Relaxed structures from a DFT study of Mo at the coincidence interface of Ir(111) with N-terminated TiN(111)

They can include metastable forms and reference structures, such as a clean host or a free molecule. Learned potentials proposed many of the starting structures, and made any amorphous part.

A periodic cell (Ir93MoN52Ti39), relaxed in r2SCAN with the first 42 atoms held:
185
Lattice="10.8748 0 0 -5.4374 9.4178 0 0.0246 1.0838 21.7513" pbc="T T T"
Ti 7.55 0.943 17.796
Ti -0.409 1.743 17.827
Ti 2.505 2.425 17.762
Ti 5.468 3.04 17.786
Ti 0.479 4.67 17.812
Ti 3.389 5.272 17.8
Ti 1.255 7.512 17.805
Ti 4.16 8.182 17.803
Ti -3.866 8.955 17.81
Ti -0.899 9.644 17.826
Ti 8.428 3.881 17.874
Ti 6.262 5.952 17.871
Ti -1.74 6.808 17.893
N 5.825 1.366 18.747
N 0.884 2.955 18.691
N 3.794 3.553 18.684
N -2.586 10.158 18.69
N 8.801 2.199 18.814
N 6.695 4.219 18.769
N -1.159 5.136 18.775
N 1.765 5.807 18.752
N 4.616 6.474 18.802
N -3.465 7.292 18.777
N -0.461 7.974 18.8
N 5.375 9.483 18.754
N 2.506 8.688 18.97
Ir 9.23 3.09 20.644
Ir 5.172 5.687 20.643
Ir -1.414 7.909 20.645
Ir 1.109 3.146 20.675
Ir 3.842 3.274 20.67
Ir 6.533 3.368 20.664
Ir -0.319 5.431 20.665
Ir 2.393 5.567 20.666
Ir 1.184 7.924 20.712
Ir 3.858 7.929 20.713
Ir 6.763 7.881 20.669
Ir 2.51 10.25 20.707
Ir 5.287 10.157 20.667
Ir -2.848 10.258 20.674
Ir -0.138 10.369 20.663
Ir 7.953 5.562 20.823
Ir -0.23 1.309 1.112
Ir 2.493 1.342 1.102
Ir 7.892 1.319 1.105
Ir 5.187 1.371 1.111
Ir -1.6 3.642 1.145
Ir 1.11 3.662 1.11
Ir 3.827 3.706 1.115
Ir 6.527 3.718 1.149
Ir -0.199 6.029 1.112
Ir 2.488 6.029 1.137
Ir -2.893 6.067 1.149
Ir 5.22 6.076 1.105
Ir -4.259 8.402 1.11
Ir -1.557 8.417 1.113
Ir 1.127 8.408 1.136
Ir 3.867 8.395 1.132
Ir 9.286 0.546 3.325
Ir 1.128 0.56 3.331
Ir 3.841 0.562 3.348
Ir 6.568 0.553 3.32
Ir -0.239 2.904 3.331
Ir 2.48 2.908 3.339
Ir 5.214 2.904 3.349
Ir 7.926 2.899 3.34
Ir 1.138 5.259 3.324
Ir 3.862 5.275 3.337
Ir 6.583 5.262 3.329
Ir -2.944 7.617 3.35
Ir -0.214 7.624 3.344
Ir 2.5 7.616 3.322
Ir 5.223 7.619 3.317
Ir -1.583 5.259 3.35
Ir -0.213 4.48 5.549
Ir 2.5 4.49 5.537
Ir 5.226 4.476 5.546
Ir -1.577 6.839 5.547
Ir 1.132 2.13 5.566
Ir 3.845 2.129 5.564
Ir 6.559 2.116 5.566
Ir 9.285 2.113 5.561
Ir 7.949 4.473 5.558
Ir 1.14 6.839 5.552
Ir 3.862 6.829 5.557
Ir 6.582 6.825 5.551
Ir -2.956 9.201 5.565
Ir -0.239 9.187 5.555
Ir 2.488 9.184 5.562
Ir 5.206 9.184 5.556
Ir 3.89 3.73 7.731
Ir -0.252 1.339 7.782
Ir 7.929 1.313 7.76
Ir 2.438 1.379 7.805
Ir 5.152 1.367 7.799
Ir 6.575 3.643 7.787
Ir -1.547 3.666 7.772
Ir 1.198 3.75 7.778
Ir -2.926 6.015 7.764
Ir 5.219 5.998 7.764
Ir -0.211 6.073 7.767
Ir 2.53 6.094 7.772
Ir -4.34 8.383 7.774
Ir -1.636 8.415 7.778
Ir 1.114 8.435 7.783
Ir 3.865 8.404 7.778
Ir 6.408 0.61 9.919
Ir 8.129 2.708 9.927
Ir 2.734 3.187 9.904
Ir 6.7 5.123 9.891
Ir -1.49 5.214 9.933
Ir 1.223 5.397 9.924
Ir -3.029 7.538 9.942
Ir -0.287 7.688 9.931
Ir 2.508 7.807 9.935
Ir 3.606 0.597 9.955
Ir 0.004 2.924 9.953
Ir 5.128 7.364 9.952
Ir -4.609 9.809 9.958
Mo 5.348 2.949 10.375
N 3.794 3.556 11.653
N 4.62 6.562 11.741
N 5.88 1.467 11.754
N 8.748 2.159 11.77
N 0.792 2.874 11.814
N 6.57 4.33 11.758
N 1.664 5.739 11.841
N 2.533 8.678 11.76
N 5.44 9.456 11.759
N 2.998 0.697 11.869
N -1.313 5.075 11.906
N -3.322 7.265 11.898
N -0.373 7.931 11.903
Ti 1.281 1.162 12.74
Ti 2.109 4.032 12.701
Ti 2.913 7.005 12.728
Ti 7.131 2.687 12.787
Ti -0.868 3.352 12.77
Ti 4.953 4.936 12.753
Ti 7.885 5.56 12.787
Ti 0.005 6.221 12.775
Ti 5.842 7.764 12.779
Ti -2.036 8.428 12.78
Ti 0.883 9.18 12.79
Ti 3.766 9.912 12.774
Ti 4.194 1.885 12.872
N 7.529 0.961 14.079
N -0.426 1.692 14.08
N 2.511 2.415 14.079
N 5.441 3.128 14.078
N 8.356 3.86 14.111
N 0.416 4.584 14.1
N 3.349 5.305 14.064
N 6.256 6.031 14.092
N -1.691 6.742 14.136
N 1.268 7.486 14.093
N 4.185 8.215 14.072
N -3.772 8.933 14.111
N -0.825 9.637 14.115
Ti 5.872 1.403 15.296
Ti 8.753 2.154 15.304
Ti 0.828 2.901 15.255
Ti 3.791 3.628 15.261
Ti 6.669 4.312 15.301
Ti -1.275 5.066 15.323
Ti 1.72 5.8 15.275
Ti 4.612 6.547 15.29
Ti -3.375 7.24 15.32
Ti -0.402 7.957 15.316
Ti 2.532 8.679 15.291
Ti 5.399 9.448 15.292
Ti -2.515 10.127 15.282
N 4.181 1.913 16.448
N 2.104 4.109 16.444
N 1.238 1.212 16.453
N 7.118 2.636 16.498
N -0.836 3.386 16.48
N 5.023 4.823 16.477
N 7.944 5.552 16.524
N 0.016 6.283 16.487
N 2.928 7.006 16.5
N 5.831 7.731 16.495
N -2.103 8.437 16.488
N 0.844 9.159 16.507
N 3.757 9.897 16.508

A periodic cell (Ir93MoN52Ti39), relaxed in r2SCAN with the first 42 atoms held:
185
Lattice="10.8748 0 0 -5.4374 9.4178 0 0.0246 1.0838 21.7513" pbc="T T T"
Ti 7.55 0.943 17.796
Ti -0.409 1.743 17.827
Ti 2.505 2.425 17.762
Ti 5.468 3.04 17.786
Ti 0.479 4.67 17.812
Ti 3.389 5.272 17.8
Ti 1.255 7.512 17.805
Ti 4.16 8.182 17.803
Ti -3.866 8.955 17.81
Ti -0.899 9.644 17.826
Ti 8.428 3.881 17.874
Ti 6.262 5.952 17.871
Ti -1.74 6.808 17.893
N 5.825 1.366 18.747
N 0.884 2.955 18.691
N 3.794 3.553 18.684
N -2.586 10.158 18.69
N 8.801 2.199 18.814
N 6.695 4.219 18.769
N -1.159 5.136 18.775
N 1.765 5.807 18.752
N 4.616 6.474 18.802
N -3.465 7.292 18.777
N -0.461 7.974 18.8
N 5.375 9.483 18.754
N 2.506 8.688 18.97
Ir 9.23 3.09 20.644
Ir 5.172 5.687 20.643
Ir -1.414 7.909 20.645
Ir 1.109 3.146 20.675
Ir 3.842 3.274 20.67
Ir 6.533 3.368 20.664
Ir -0.319 5.431 20.665
Ir 2.393 5.567 20.666
Ir 1.184 7.924 20.712
Ir 3.858 7.929 20.713
Ir 6.763 7.881 20.669
Ir 2.51 10.25 20.707
Ir 5.287 10.157 20.667
Ir -2.848 10.258 20.674
Ir -0.138 10.369 20.663
Ir 7.953 5.562 20.823
Ir -0.23 1.31 1.114
Ir 2.491 1.343 1.101
Ir 7.892 1.32 1.107
Ir 5.187 1.374 1.109
Ir -1.6 3.644 1.148
Ir 1.109 3.662 1.113
Ir 3.826 3.708 1.117
Ir 6.524 3.721 1.149
Ir -0.197 6.024 1.111
Ir 2.486 6.029 1.144
Ir -2.895 6.065 1.149
Ir 5.217 6.077 1.11
Ir -4.262 8.401 1.108
Ir -1.56 8.414 1.126
Ir 1.127 8.408 1.139
Ir 3.866 8.395 1.135
Ir 9.287 0.548 3.329
Ir 1.129 0.557 3.332
Ir 3.846 0.564 3.336
Ir 6.57 0.554 3.321
Ir -0.238 2.904 3.335
Ir 2.481 2.909 3.34
Ir 7.923 2.902 3.34
Ir 1.138 5.262 3.342
Ir 3.86 5.275 3.347
Ir 6.575 5.263 3.343
Ir -2.944 7.618 3.341
Ir -0.22 7.625 3.343
Ir 2.5 7.618 3.332
Ir 5.22 7.62 3.325
Ir 5.216 2.909 3.354
Ir -1.59 5.257 3.359
Ir 3.849 2.122 5.544
Ir 1.132 6.841 5.548
Ir 6.582 6.838 5.55
Ir 1.138 2.126 5.564
Ir 6.556 2.12 5.562
Ir 9.285 2.12 5.562
Ir -0.213 4.478 5.562
Ir 2.501 4.486 5.556
Ir 5.215 4.48 5.577
Ir 7.932 4.471 5.571
Ir -1.583 6.833 5.553
Ir 3.861 6.83 5.576
Ir -2.949 9.195 5.558
Ir -0.235 9.189 5.557
Ir 2.494 9.188 5.57
Ir 5.207 9.186 5.565
Ir -0.257 1.343 7.777
Ir 7.911 1.315 7.792
Ir 2.454 1.365 7.794
Ir 5.167 1.352 7.781
Ir 6.576 3.638 7.792
Ir -1.569 3.677 7.776
Ir 1.169 3.722 7.768
Ir 3.879 3.688 7.785
Ir -2.938 6.013 7.773
Ir 5.216 5.98 7.846
Ir -0.208 6.068 7.769
Ir 2.552 6.067 7.804
Ir -4.336 8.39 7.783
Ir -1.617 8.403 7.772
Ir 1.125 8.426 7.779
Ir 3.855 8.43 7.772
Ir 6.407 0.709 9.941
Ir 8.116 2.754 9.945
Ir -0.08 2.953 9.946
Ir 2.627 3.009 9.948
Ir 6.639 5.089 9.925
Ir -1.521 5.233 9.944
Ir 1.191 5.383 9.928
Ir -2.986 7.548 9.938
Ir -0.26 7.702 9.936
Ir 2.511 7.762 9.936
Ir 0.944 0.52 9.952
Ir 3.652 0.555 9.959
Ir 5.246 7.521 9.953
Mo 3.863 5.356 10.139
N 3.739 3.715 11.604
N 4.607 6.513 11.726
N 5.455 9.418 11.717
N 5.902 1.42 11.753
N 8.746 2.159 11.77
N 0.755 2.867 11.806
N 6.654 4.401 11.817
N 2.546 8.669 11.753
N 2.991 0.677 11.862
N -1.297 5.082 11.912
N 1.63 5.75 11.864
N -3.321 7.286 11.896
N -0.373 7.92 11.909
Ti 4.237 1.955 12.605
Ti 7.103 2.695 12.709
Ti 2.038 4.038 12.714
Ti 1.266 1.156 12.755
Ti -0.893 3.349 12.787
Ti 5.014 4.828 12.821
Ti 7.905 5.584 12.776
Ti -0.011 6.228 12.823
Ti 2.893 6.995 12.762
Ti 5.837 7.736 12.799
Ti -2.03 8.432 12.798
Ti 0.892 9.168 12.765
Ti 3.78 9.893 12.756
N 2.509 2.424 14.042
N 5.429 3.124 14.049
N 7.532 0.954 14.07
N -0.432 1.686 14.072
N 8.352 3.858 14.114
N 0.408 4.58 14.118
N 3.345 5.311 14.07
N 6.263 6.03 14.106
N 1.267 7.484 14.113
N 4.185 8.205 14.068
N -3.776 8.933 14.101
N -0.825 9.661 14.093
N -1.678 6.757 14.156
Ti 3.765 3.622 15.237
Ti 5.853 1.428 15.252
Ti 8.747 2.145 15.296
Ti 0.8 2.902 15.264
Ti 6.694 4.338 15.305
Ti -1.263 5.075 15.333
Ti 1.729 5.796 15.288
Ti 4.61 6.544 15.301
Ti -3.365 7.248 15.322
Ti -0.384 7.954 15.329
Ti 2.531 8.681 15.287
Ti 5.401 9.444 15.287
Ti -2.507 10.146 15.255
N 1.243 1.211 16.446
N 4.181 1.913 16.435
N 2.103 4.102 16.445
N 7.112 2.632 16.486
N -0.842 3.382 16.484
N 5.021 4.815 16.468
N 7.941 5.55 16.531
N 0.012 6.289 16.497
N 2.93 7.006 16.506
N 5.833 7.731 16.496
N -2.097 8.45 16.48
N 0.844 9.171 16.497
N 3.755 9.899 16.507

A periodic cell (Ir93MoN52Ti39), relaxed in r2SCAN with the first 42 atoms held:
185
Lattice="10.8748 0 0 -5.4374 9.4178 0 0.0246 1.0838 21.7513" pbc="T T T"
Ti 7.55 0.943 17.796
Ti -0.409 1.743 17.827
Ti 2.505 2.425 17.762
Ti 5.468 3.04 17.786
Ti 0.479 4.67 17.812
Ti 3.389 5.272 17.8
Ti 1.255 7.512 17.805
Ti 4.16 8.182 17.803
Ti -3.866 8.955 17.81
Ti -0.899 9.644 17.826
Ti 8.428 3.881 17.874
Ti 6.262 5.952 17.871
Ti -1.74 6.808 17.893
N 5.825 1.366 18.747
N 0.884 2.955 18.691
N 3.794 3.553 18.684
N -2.586 10.158 18.69
N 8.801 2.199 18.814
N 6.695 4.219 18.769
N -1.159 5.136 18.775
N 1.765 5.807 18.752
N 4.616 6.474 18.802
N -3.465 7.292 18.777
N -0.461 7.974 18.8
N 5.375 9.483 18.754
N 2.506 8.688 18.97
Ir 9.23 3.09 20.644
Ir 5.172 5.687 20.643
Ir -1.414 7.909 20.645
Ir 1.109 3.146 20.675
Ir 3.842 3.274 20.67
Ir 6.533 3.368 20.664
Ir -0.319 5.431 20.665
Ir 2.393 5.567 20.666
Ir 1.184 7.924 20.712
Ir 3.858 7.929 20.713
Ir 6.763 7.881 20.669
Ir 2.51 10.25 20.707
Ir 5.287 10.157 20.667
Ir -2.848 10.258 20.674
Ir -0.138 10.369 20.663
Ir 7.953 5.562 20.823
Ir -0.232 1.308 1.112
Ir 2.49 1.34 1.1
Ir 7.89 1.319 1.106
Ir 5.184 1.369 1.108
Ir -1.601 3.643 1.147
Ir 1.108 3.66 1.11
Ir 3.824 3.705 1.117
Ir 6.524 3.718 1.145
Ir -0.199 6.026 1.111
Ir 2.485 6.028 1.136
Ir 5.218 6.075 1.104
Ir -4.261 8.399 1.109
Ir -1.559 8.413 1.117
Ir 1.123 8.408 1.138
Ir 3.865 8.393 1.133
Ir -2.895 6.065 1.153
Ir 9.283 0.545 3.325
Ir 1.124 0.556 3.328
Ir 3.835 0.562 3.344
Ir 6.563 0.552 3.32
Ir -0.24 2.9 3.334
Ir 2.479 2.906 3.331
Ir 5.21 2.905 3.342
Ir 7.922 2.898 3.337
Ir 1.136 5.259 3.332
Ir 3.857 5.269 3.333
Ir 6.576 5.256 3.331
Ir 2.496 7.615 3.324
Ir 5.217 7.615 3.319
Ir -1.588 5.253 3.359
Ir -2.95 7.612 3.351
Ir -0.22 7.623 3.353
Ir 2.499 4.487 5.546
Ir 1.138 2.125 5.558
Ir 3.837 2.127 5.562
Ir 6.546 2.124 5.553
Ir 9.283 2.113 5.561
Ir -0.211 4.474 5.551
Ir 5.212 4.466 5.556
Ir 7.935 4.468 5.566
Ir -1.584 6.834 5.55
Ir 1.138 6.834 5.553
Ir 3.856 6.816 5.555
Ir 6.571 6.816 5.551
Ir -2.96 9.192 5.558
Ir -0.246 9.196 5.555
Ir 2.481 9.187 5.56
Ir 5.198 9.177 5.555
Ir -1.546 3.682 7.749
Ir 1.087 8.435 7.749
Ir -0.252 1.329 7.763
Ir 7.911 1.318 7.775
Ir 2.442 1.369 7.822
Ir 5.158 1.361 7.791
Ir 6.58 3.649 7.807
Ir 1.191 3.74 7.785
Ir 3.877 3.702 7.762
Ir -2.934 6.019 7.767
Ir 5.22 5.972 7.79
Ir -0.211 6.065 7.77
Ir 2.526 6.087 7.788
Ir -4.34 8.36 7.75
Ir -1.633 8.414 7.778
Ir 3.85 8.402 7.77
Ir 6.419 0.675 9.94
Ir 8.121 2.803 9.903
Ir 2.721 3.124 9.938
Ir 6.679 5.103 9.943
Ir -1.509 5.222 9.931
Ir 1.211 5.378 9.94
Ir -3.029 7.538 9.932
Ir -0.285 7.695 9.927
Ir 2.431 7.79 9.885
Ir -4.528 9.799 9.917
Ir 3.636 0.573 9.981
Ir -0.015 2.898 9.951
Ir 5.105 7.386 9.953
Mo 9.236 0.514 10.314
N 3.721 3.609 11.653
N 4.615 6.585 11.742
N 2.626 8.723 11.733
N 5.38 9.496 11.743
N 5.936 1.403 11.756
N 8.759 2.092 11.755
N 0.755 2.847 11.816
N 6.659 4.404 11.804
N 1.651 5.754 11.848
N 2.978 0.678 11.87
N -1.303 5.072 11.909
N -3.322 7.281 11.894
N -0.365 7.925 11.902
Ti 4.253 1.927 12.613
Ti 4.934 4.855 12.618
Ti 7.094 2.702 12.726
Ti 2.063 4.036 12.679
Ti 2.921 6.99 12.742
Ti 1.282 1.162 12.783
Ti -0.874 3.362 12.799
Ti 7.903 5.586 12.807
Ti -0.003 6.224 12.791
Ti 5.849 7.746 12.787
Ti -2.021 8.426 12.796
Ti 0.889 9.167 12.791
Ti 3.765 9.904 13.001
N 5.432 3.126 14.033
N 3.365 5.306 14.042
N 7.527 0.957 14.111
N -0.424 1.7 14.122
N 2.506 2.418 14.055
N 8.349 3.848 14.103
N 0.41 4.581 14.107
N 6.265 6.044 14.1
N -1.676 6.758 14.145
N 1.281 7.484 14.1
N 4.19 8.203 14.109
N -3.776 8.938 14.109
N -0.818 9.655 14.091
Ti 3.783 3.62 15.207
Ti 5.878 1.403 15.261
Ti 8.744 2.173 15.325
Ti 0.799 2.896 15.266
Ti 6.681 4.346 15.289
Ti -1.271 5.08 15.33
Ti 1.712 5.793 15.275
Ti 4.615 6.549 15.278
Ti -3.359 7.269 15.322
Ti -0.382 7.942 15.32
Ti 2.522 8.665 15.322
Ti 5.417 9.442 15.323
Ti -2.491 10.142 15.257
N 4.184 1.921 16.429
N 2.114 4.107 16.434
N 1.255 1.216 16.455
N 7.103 2.645 16.491
N -0.839 3.391 16.491
N 5.021 4.815 16.458
N 7.937 5.552 16.526
N 0.018 6.284 16.497
N 2.931 6.992 16.504
N 5.838 7.724 16.5
N -2.092 8.448 16.485
N 0.841 9.168 16.507
N 3.756 9.898 16.521

A periodic cell (Ir92MoN52Ti39), relaxed in r2SCAN with the first 42 atoms held:
184
Lattice="10.8748 0 0 -5.4374 9.4178 0 0.0246 1.0838 21.7513" pbc="T T T"
Ti 7.55 0.943 17.796
Ti -0.409 1.743 17.827
Ti 2.505 2.425 17.762
Ti 5.468 3.04 17.786
Ti 0.479 4.67 17.812
Ti 3.389 5.272 17.8
Ti 1.255 7.512 17.805
Ti 4.16 8.182 17.803
Ti -3.866 8.955 17.81
Ti -0.899 9.644 17.826
Ti 8.428 3.881 17.874
Ti 6.262 5.952 17.871
Ti -1.74 6.808 17.893
N 5.825 1.366 18.747
N 0.884 2.955 18.691
N 3.794 3.553 18.684
N -2.586 10.158 18.69
N 8.801 2.199 18.814
N 6.695 4.219 18.769
N -1.159 5.136 18.775
N 1.765 5.807 18.752
N 4.616 6.474 18.802
N -3.465 7.292 18.777
N -0.461 7.974 18.8
N 5.375 9.483 18.754
N 2.506 8.688 18.97
Ir 9.23 3.09 20.644
Ir 5.172 5.687 20.643
Ir -1.414 7.909 20.645
Ir 1.109 3.146 20.675
Ir 3.842 3.274 20.67
Ir 6.533 3.368 20.664
Ir -0.319 5.431 20.665
Ir 2.393 5.567 20.666
Ir 1.184 7.924 20.712
Ir 3.858 7.929 20.713
Ir 6.763 7.881 20.669
Ir 2.51 10.25 20.707
Ir 5.287 10.157 20.667
Ir -2.848 10.258 20.674
Ir -0.138 10.369 20.663
Ir 7.953 5.562 20.823
Ir -0.23 1.308 1.112
Ir 2.493 1.341 1.103
Ir 7.892 1.319 1.105
Ir 5.187 1.369 1.111
Ir -1.599 3.644 1.149
Ir 1.11 3.66 1.111
Ir 3.826 3.705 1.113
Ir 6.525 3.717 1.148
Ir -0.198 6.025 1.112
Ir 2.488 6.028 1.139
Ir 5.221 6.075 1.105
Ir -4.259 8.4 1.109
Ir -1.556 8.413 1.115
Ir 1.126 8.408 1.138
Ir 3.867 8.394 1.147
Ir -2.891 6.066 1.153
Ir 6.566 0.55 3.32
Ir 9.288 0.547 3.325
Ir 1.129 0.56 3.331
Ir 3.838 0.561 3.347
Ir -0.235 2.905 3.335
Ir 2.482 2.91 3.341
Ir 7.925 2.898 3.34
Ir 1.14 5.26 3.335
Ir 3.866 5.271 3.339
Ir 6.583 5.256 3.332
Ir 2.501 7.616 3.325
Ir 5.227 7.616 3.317
Ir 5.214 2.902 3.351
Ir -1.585 5.254 3.364
Ir -2.942 7.615 3.352
Ir -0.218 7.621 3.355
Ir 9.289 2.099 5.539
Ir 2.504 4.493 5.549
Ir 1.156 6.844 5.538
Ir 6.568 6.825 5.534
Ir 1.131 2.127 5.575
Ir 3.841 2.129 5.562
Ir 6.561 2.117 5.566
Ir -0.208 4.477 5.559
Ir 5.227 4.469 5.559
Ir 7.949 4.465 5.575
Ir -1.576 6.83 5.56
Ir 3.868 6.83 5.569
Ir -2.958 9.186 5.568
Ir -0.242 9.189 5.564
Ir 2.487 9.187 5.565
Ir 5.207 9.184 5.56
Ir -0.253 1.345 7.778
Ir 7.915 1.317 7.775
Ir 2.444 1.37 7.816
Ir 5.159 1.357 7.781
Ir 6.58 3.645 7.804
Ir -1.541 3.69 7.805
Ir 1.22 3.748 7.782
Ir 3.892 3.71 7.758
Ir -2.908 6 7.787
Ir 5.237 5.975 7.77
Ir -0.222 6.06 7.797
Ir 2.528 6.101 7.771
Ir -4.342 8.367 7.778
Ir -1.634 8.415 7.784
Ir 1.108 8.43 7.78
Ir 3.864 8.406 7.776
Ir 6.372 0.724 9.943
Ir 0.038 2.955 9.939
Ir 2.77 3.132 9.936
Mo -1.492 5.211 9.926
Ir 1.243 5.404 9.944
Ir 5.093 7.337 9.944
Ir -3.026 7.512 9.945
Ir -0.304 7.69 9.935
Ir 2.496 7.9 9.937
Ir 3.594 0.561 9.976
Ir 8.188 2.694 9.954
Ir 6.713 5.043 9.955
Ir -4.665 9.786 9.966
N 3.728 3.613 11.667
N 4.622 6.559 11.742
N 5.907 1.404 11.766
N 8.746 2.145 11.787
N 0.768 2.871 11.812
N 6.656 4.397 11.819
N 1.651 5.76 11.85
N 2.553 8.677 11.768
N 5.429 9.457 11.771
N 2.968 0.675 11.869
N -1.319 5.098 11.907
N -3.316 7.267 11.905
N -0.38 7.928 11.911
Ti 4.234 1.923 12.622
Ti 4.938 4.851 12.645
Ti 7.087 2.688 12.713
Ti 2.069 4.045 12.687
Ti 2.931 6.997 12.734
Ti 1.268 1.17 12.76
Ti -0.895 3.359 12.758
Ti 7.887 5.588 12.846
Ti 0.006 6.235 12.796
Ti 5.848 7.762 12.761
Ti -2.033 8.431 12.809
Ti 0.897 9.156 12.779
Ti 3.768 9.909 12.803
N 5.429 3.124 14.049
N 7.527 0.951 14.084
N -0.433 1.702 14.085
N 2.503 2.42 14.06
N 8.349 3.857 14.113
N 0.407 4.585 14.113
N 3.36 5.303 14.055
N 6.26 6.041 14.114
N 1.268 7.474 14.109
N 4.188 8.206 14.076
N -3.772 8.936 14.116
N -0.827 9.653 14.101
N -1.68 6.756 14.157
Ti 3.779 3.619 15.222
Ti 5.859 1.401 15.264
Ti 8.741 2.158 15.298
Ti 0.799 2.907 15.262
Ti 6.681 4.33 15.304
Ti -1.268 5.078 15.335
Ti 1.718 5.799 15.283
Ti 4.624 6.537 15.28
Ti -3.367 7.265 15.332
Ti -0.393 7.945 15.328
Ti 2.525 8.674 15.3
Ti 5.398 9.443 15.296
Ti -2.51 10.146 15.264
N 1.242 1.216 16.448
N 4.181 1.918 16.434
N 2.107 4.105 16.436
N 7.106 2.635 16.487
N -0.842 3.385 16.485
N 5.019 4.815 16.463
N 7.937 5.55 16.527
N 0.018 6.285 16.497
N 2.932 7 16.5
N 5.831 7.731 16.497
N -2.098 8.451 16.488
N 0.844 9.168 16.503
N 3.754 9.897 16.509

A periodic cell (Ir92MoN52Ti39), relaxed in r2SCAN with the first 42 atoms held:
184
Lattice="10.8748 0 0 -5.4374 9.4178 0 0.0246 1.0838 21.7513" pbc="T T T"
Ti 7.55 0.943 17.796
Ti -0.409 1.743 17.827
Ti 2.505 2.425 17.762
Ti 5.468 3.04 17.786
Ti 0.479 4.67 17.812
Ti 3.389 5.272 17.8
Ti 1.255 7.512 17.805
Ti 4.16 8.182 17.803
Ti -3.866 8.955 17.81
Ti -0.899 9.644 17.826
Ti 8.428 3.881 17.874
Ti 6.262 5.952 17.871
Ti -1.74 6.808 17.893
N 5.825 1.366 18.747
N 0.884 2.955 18.691
N 3.794 3.553 18.684
N -2.586 10.158 18.69
N 8.801 2.199 18.814
N 6.695 4.219 18.769
N -1.159 5.136 18.775
N 1.765 5.807 18.752
N 4.616 6.474 18.802
N -3.465 7.292 18.777
N -0.461 7.974 18.8
N 5.375 9.483 18.754
N 2.506 8.688 18.97
Ir 9.23 3.09 20.644
Ir 5.172 5.687 20.643
Ir -1.414 7.909 20.645
Ir 1.109 3.146 20.675
Ir 3.842 3.274 20.67
Ir 6.533 3.368 20.664
Ir -0.319 5.431 20.665
Ir 2.393 5.567 20.666
Ir 1.184 7.924 20.712
Ir 3.858 7.929 20.713
Ir 6.763 7.881 20.669
Ir 2.51 10.25 20.707
Ir 5.287 10.157 20.667
Ir -2.848 10.258 20.674
Ir -0.138 10.369 20.663
Ir 7.953 5.562 20.823
Ir -0.232 1.312 1.113
Ir 2.491 1.344 1.104
Ir 7.89 1.323 1.104
Ir 5.185 1.373 1.11
Ir -1.6 3.646 1.147
Ir 1.108 3.664 1.113
Ir 3.824 3.71 1.112
Ir -0.202 6.029 1.114
Ir 2.486 6.031 1.141
Ir 5.218 6.079 1.107
Ir -4.26 8.404 1.111
Ir -1.56 8.417 1.118
Ir 3.866 8.396 1.133
Ir 6.524 3.722 1.151
Ir -2.895 6.068 1.153
Ir 1.124 8.412 1.151
Ir 1.125 0.565 3.333
Ir 3.835 0.569 3.348
Ir 6.563 0.558 3.318
Ir 9.282 0.551 3.325
Ir -0.241 2.908 3.337
Ir 2.479 2.916 3.343
Ir 7.922 2.905 3.339
Ir 1.136 5.265 3.337
Ir 3.862 5.276 3.344
Ir 6.577 5.263 3.34
Ir 2.498 7.619 3.326
Ir 5.222 7.624 3.319
Ir 5.209 2.913 3.352
Ir -1.589 5.259 3.362
Ir -2.949 7.62 3.354
Ir -0.221 7.628 3.357
Ir 6.557 2.117 5.544
Ir -1.574 6.845 5.544
Ir 3.849 6.844 5.547
Ir 1.131 2.135 5.571
Ir 3.843 2.141 5.565
Ir 9.279 2.125 5.568
Ir -0.216 4.485 5.562
Ir 2.503 4.498 5.553
Ir 5.222 4.481 5.575
Ir 7.936 4.473 5.571
Ir 1.137 6.846 5.564
Ir 6.572 6.827 5.558
Ir -2.962 9.199 5.57
Ir -0.249 9.201 5.567
Ir 2.481 9.198 5.564
Ir 5.199 9.19 5.559
Ir -0.256 1.346 7.783
Ir 7.895 1.331 7.771
Ir 2.447 1.385 7.821
Ir 5.16 1.373 7.778
Ir -1.557 3.676 7.778
Ir 3.881 3.712 7.769
Ir 1.198 3.762 7.79
Ir -2.943 6.012 7.768
Ir 5.218 5.983 7.815
Ir -0.215 6.078 7.783
Ir 2.533 6.103 7.778
Ir -4.349 8.391 7.773
Ir -1.645 8.412 7.789
Ir 1.104 8.443 7.779
Ir 3.858 8.409 7.769
Ir 6.569 3.678 7.892
Ir 6.385 0.71 9.931
Ir 8.181 2.703 9.948
Ir 0.007 2.95 9.949
Ir 2.749 3.144 9.947
Ir -1.545 5.226 9.939
Ir 1.258 5.409 9.931
Ir -3.058 7.51 9.924
Ir -0.291 7.708 9.934
Ir 2.486 7.88 9.93
Ir 3.625 0.598 9.976
Mo 6.689 5.118 9.975
Ir 5.101 7.418 9.962
Ir -4.59 9.836 9.954
N 3.737 3.613 11.671
N 4.652 6.521 11.724
N 5.441 9.445 11.745
N 5.914 1.399 11.76
N 8.754 2.15 11.784
N 0.771 2.866 11.809
N 6.656 4.401 11.789
N 1.656 5.752 11.844
N 2.559 8.665 11.764
N 2.974 0.666 11.86
N -1.308 5.079 11.914
N -3.316 7.235 11.896
N -0.38 7.919 11.904
Ti 4.238 1.916 12.621
Ti 7.096 2.669 12.716
Ti 2.073 4.037 12.688
Ti 4.934 4.838 12.709
Ti 2.942 6.977 12.718
Ti 1.272 1.159 12.763
Ti -0.882 3.356 12.773
Ti 0.005 6.22 12.786
Ti 5.852 7.747 12.76
Ti -2.036 8.413 12.795
Ti 0.903 9.147 12.77
Ti 3.778 9.904 12.783
Ti 7.917 5.574 12.872
N 5.434 3.116 14.046
N 7.532 0.945 14.074
N -0.428 1.688 14.082
N 2.507 2.412 14.059
N 8.35 3.848 14.116
N 0.41 4.58 14.113
N 3.356 5.301 14.055
N 6.265 6.032 14.111
N 1.273 7.473 14.105
N 4.194 8.198 14.069
N -3.768 8.927 14.109
N -0.826 9.647 14.098
N -1.676 6.754 14.155
Ti 3.779 3.609 15.228
Ti 5.858 1.403 15.256
Ti 8.746 2.156 15.293
Ti 0.803 2.901 15.265
Ti 6.684 4.323 15.308
Ti -1.264 5.072 15.338
Ti 1.73 5.793 15.274
Ti 4.627 6.535 15.285
Ti -3.37 7.258 15.329
Ti -0.393 7.937 15.325
Ti 2.53 8.673 15.291
Ti 5.403 9.438 15.291
Ti -2.505 10.14 15.261
N 1.243 1.211 16.447
N 4.182 1.911 16.435
N 2.107 4.102 16.438
N 7.109 2.63 16.486
N -0.839 3.381 16.486
N 5.02 4.812 16.464
N 7.939 5.546 16.529
N 0.02 6.284 16.496
N 2.932 7.001 16.498
N 5.831 7.729 16.497
N -2.095 8.447 16.485
N 0.847 9.163 16.497
N 3.755 9.893 16.506
